DFT results

amorphous phase of In-Ga-Zn-O with 5:1:3 cation stoichiometry, Zn atom (bonded to 3 O and 1 H; to 4 O without the defect; 1.72 Å from the defect) at an O vacancy holding one H (charge -1; as H on metal; the missing O was bonded to 2 In and 2 Zn; nearest metals In at 1.7 Å, In at 2.0 Å, Zn at 2.3 Å, Zn at 2.9 Å and Ga at 3.6 Å)
functional: LAK on r2SCAN geometries
remark: such values missed their lab check; a learned potential made the glass; it may ionize in a larger cell; metals trap two of the electrons, and in HSE06 such forms are almost never as stable as charge +1
⁶⁷Zn C_Q: -35.8 MHz

amorphous phase of In-Ga-Zn-O with 1:2:1 cation stoichiometry, Zn atom (bonded to 3 O; 3.60 Å from the defect) at interstitial H (charge -1; as a hydroxyl; nearest metals Zn at 2.5 Å, Zn at 2.5 Å, Ga at 2.6 Å, Ga at 2.6 Å and Ga at 2.9 Å)
functional: HSE06 on r2SCAN geometries
remark: such values missed their lab check; a learned potential made the glass; metals trap two of the electrons, and in HSE06 such forms are almost never as stable as charge +1; includes a lasting rearrangement of the glass
⁶⁷Zn C_Q: 52.1 MHz

amorphous phase of In-Ga-Zn-O with 3:1:1 cation stoichiometry, Zn atom (bonded to 4 O at 1.88 to 2.05 Å), pristine, quenched model 7
functional: HSE06 on r2SCAN geometries
remark: such values missed their lab check; a learned potential made the glass
⁶⁷Zn C_Q: 32.5 MHz

gallium zinc oxide (amorphous, 2 Ga per 1 Zn), Zn atom (bonded to 4 O; 3.81 Å from the defect) at an O vacancy (charge 0; the missing O was bonded to 3 Ga; nearest metals Ga at 1.3 Å, Ga at 1.8 Å, Ga at 2.9 Å, Zn at 3.4 Å and Ga at 3.5 Å)
functional: r2SCAN
remark: such values missed their lab check; a learned potential made the glass; includes a lasting rearrangement of the glass
⁶⁷Zn C_Q: -16.6 MHz
η (EFG): 0.21